First-principles data

Formula	System	Theory	Average bond distance of Sc to its bonded neighbors [Å]
wurtzite Al0.75Sc0.25N with As on 4.17% of the anion sites	stress-free, one quasi-random Al36Sc12N46As2 cell	r²SCAN+rVV10	2.095